According to DFT-r2SCAN, Nd2NCl3 [No. 60] has a splitting of the top two valence bands of 0.00 eV. At the r²SCAN+rVV10 level, Bi2Ba2O2Se3 [No. 12] shows a splitting of the top two valence bands of 0.90 eV. At the DFT-r2SCAN level, BaSiH6 [No. 166] shows a splitting of the top two valence bands of 0.30 eV. According to DFT-r2SCAN, RhCuSe2 [No. 166] has a splitting of the top two valence bands of 0.00 eV. According to DFT-r2SCAN, lanthanum oxysulfate [No. 15] has a splitting of the top two valence bands of 0.00 eV. At the r²SCAN+rVV10 level, RbLiCl2 [Cmcm] shows a splitting of the top two valence bands of 0.09 eV. At the r²SCAN+rVV10 level, ReHgNaO4 [No. 63] shows a splitting of the top two valence bands of 0.39 eV. According to DFT-r2SCAN, aragonite CaCO3 [Pnma] has a splitting of the top two valence bands of 0.00 eV. At the r²SCAN+rVV10 level, Pb2TlNaCl6 [No. 146] shows a splitting of the top two valence bands of 0.40 eV. At the r²SCAN+rVV10 level, Na2K3CsSb2 [No. 156] shows a splitting of the top two valence bands of 0.00 eV. At the DFT-r2SCAN level, TiCuNaS3 [No. 62] shows a splitting of the top two valence bands of 0.00 eV. At the r²SCAN+rVV10 level, SrAgNaBr4 [No. 74] shows a splitting of the top two valence bands of 0.03 eV. According to DFT-r2SCAN, RhSF [No. 14] has a splitting of the top two valence bands of 0.00 eV. According to r²SCAN+rVV10, Fr3H2I [No. 164] has a splitting of the top two valence bands of 0.45 eV. At the DFT-r2SCAN level, BaCuO2Cl [Cmcm] shows a splitting of the top two valence bands of 0.02 eV. According to DFT-r2SCAN, RaSi7P10 [P1] has a splitting of the top two valence bands of 0.28 eV. At the r²SCAN+rVV10 level, ZrSrLi2Cl8 [No. 2] shows a splitting of the top two valence bands of 0.15 eV. At the DFT-r2SCAN level, K2PtC4N4Br2 [No. 14] shows a splitting of the top two valence bands of 0.08 eV. At the DFT-r2SCAN level, AgSeH [No. 40] shows a splitting of the top two valence bands of 0.79 eV. At the DFT-r2SCAN level, VCaNaO4 [No. 63] shows a splitting of the top two valence bands of 0.00 eV. At the r²SCAN+rVV10 level, C18H20N2NiO4 [No. 2] shows a splitting of the top two valence bands of 0.35 eV. According to DFT-r2SCAN, SnTiBa2O6 [No. 225] has a splitting of the top two valence bands of 0.00 eV. At the r²SCAN+rVV10 level, In2BaP2 [No. 194] shows a splitting of the top two valence bands of 1.05 eV. At the r²SCAN+U level, Co2SrO4 [No. 59] shows a splitting of the top two valence bands of 0.00 eV.